Q: What does r2SCAN on HSE06 geometries give for a complex of Mg substituting for Al and Mg substituting for Al in wurtzite aluminum nitride [P63mc, hexagonal] (charge +1, spin 3/2, about C1 symmetry, nucleus: N with 3 Al at 1.90 to 1.93 Å and 1 Mg at 2.12 Å, 3.27 Å from the atom with the most spin) (remark: in a test radical the isotropic part was over 25% off the all-electron value)?
A: The isotropic ¹⁴N hyperfine coupling a is 9.63 MHz and the axial ¹⁴N hyperfine coupling b (A∥ = a + 2b) is 8.42 MHz.